DFT results

DFT-r2SCAN predicts that double perovskite Ba2ScTaO6 (Fm-3m) has an exothermicity of the CO2 uptake reaction of 1.29 eV per molecule and a first-step CO2 uptake by mass of 14.8 %. DFT-r2SCAN predicts that monoclinic Sr3OsO6 (P2_1/c) (remark: the crystal is unstable) has an exothermicity of the CO2 uptake reaction of 2.50 eV per molecule.